Computed values

NiGeTaO₆ in P4₂nm, No. 102
functional: r2SCAN+U
spin splitting between the valence band edges: 0.04 eV
opposite-spin conduction band edge above the CBM: 2.00 eV